Computed values

1. OH-terminated amorphous SiO2 (4.1 OH nm⁻²), reaction C5H9O2* + H2O → tBuCOOH + OH* at a full inhibitor layer of pivalic acid (bound by tBuCOOH + OH* → C5H9O2* + H2O; 2.8 per nm²), 1.45 nm² cell, gas at 10 Pa: transition-state theory on ωB97M-V//r²SCAN+rVV10 (remark: r2SCAN+rVV10 missed its lab check on layers' densities and losses; a higher saddle may lie on the way; one patch of a glass that a learned potential made; the loss may only thin the layer; the slab has a lower form) log10 of the net rate per site in s⁻¹ at 150 °C, ignoring competing reactions -4.9, log10 of the net rate per site in s⁻¹ at 250 °C, ignoring competing reactions -3.9, log10 of the net rate per site in s⁻¹ at 350 °C, ignoring competing reactions -3.2, log10 of the net rate per site in s⁻¹ at 450 °C, ignoring competing reactions -2.7